First-principles data

With r2SCAN+rVV10, we obtain for Ba8Bi4OF2 in I4/mmm a CBM effective mass of 0.60 m0.

With r2SCAN+rVV10, we obtain for C14H12O3 in No. 2 a CBM effective mass of 3.40 m0.

With r2SCAN+rVV10, we obtain for K2PdBr2Cl2 in No. 25 a CBM effective mass of 0.90 m0.

With r2SCAN+U, we obtain for Tl3CaNi2F9 in No. 164 a CBM effective mass of 0.67 m0.

With r2SCAN+rVV10, we obtain for Y2Te3 (diyttrium tritelluride) in No. 2 a CBM effective mass of 0.66 m0.

Calculations on C9H12N2O5 in No. 4 with r2SCAN+rVV10 yield a CBM effective mass of 4.10 m0.

With r2SCAN, we obtain for Sr3La4O9 in No. 146 a CBM effective mass of 0.66 m0.

Calculations on K10O3Br4 in No. 139 with r2SCAN+rVV10 yield a CBM effective mass of 0.43 m0.

Calculations on Li2CdMnF6 in No. 146 with r2SCAN+U yield a CBM effective mass of 0.57 m0.

Calculations on CaMn2I6 in P-31m with r2SCAN+U+rVV10 yield a CBM effective mass of 1.70 m0.

With r2SCAN+rVV10, we obtain for C15H10ClNOS2 in No. 2 a CBM effective mass of 11.00 m0.

With r2SCAN, we obtain for K3EuF7 in Cm a CBM effective mass of 38.00 m0.

With r2SCAN, we obtain for NaGeS2 in No. 10 a CBM effective mass of 0.33 m0.

Calculations on RbLiNd2Mo4O16 in C2/c with r2SCAN yield a CBM effective mass of 15.00 m0.

With r2SCAN+U, we obtain for CdCrF5 in No. 15 a CBM effective mass of 1.90 m0.

Calculations on SrInF5 in No. 15 with r2SCAN yield a CBM effective mass of 0.58 m0.

Calculations on CaNiSc4O8 in No. 160 with r2SCAN+U yield a CBM effective mass of 1.70 m0.

With r2SCAN+rVV10, we obtain for HgIn4Br4 in No. 12 a CBM effective mass of 0.38 m0.

With r2SCAN, we obtain for Ba2Pu3O8 in No. 12 a CBM effective mass of 23.00 m0.

With r2SCAN, we obtain for CaInAlF6 in No. 149 a CBM effective mass of 0.99 m0.

With r2SCAN, we obtain for ZnHfN2 in No. 156 a CBM effective mass of 1.00 m0.

With r2SCAN+rVV10, we obtain for CsMnSb in No. 129 a CBM effective mass of 0.49 m0.

With r2SCAN, we obtain for Al3CrS6 in No. 146 a CBM effective mass of 2.50 m0.

Calculations on YUS4 in No. 12 with r2SCAN+rVV10 yield a CBM effective mass of 12.00 m0.